Si3GeC2 (Cc), (010) surface, 15.1 Å film; PBE+D3(BJ) (remark: doubtful: it includes the strain energy of another functional's geometry); specific surface energy 1.67 J/m2
orthorhombic BiNbTe₄ (Imma), (110) surface plane, thickness t = 11.4 Å; SevenNet-l3i5+D3(BJ) (machine-learned potential); specific surface energy 0.33 J/m2
Sr$_2$HfTiO$_6$(100) surface (I4/m), 5.7 Å slab; DFT (PBE); specific surface energy 0.89 J/m2
Cd$_3$S$_2$Se(11$\bar{2}$0) surface (P3m1), 4.3 Å slab; DFT (PBE); specific surface energy 0.25 J/m2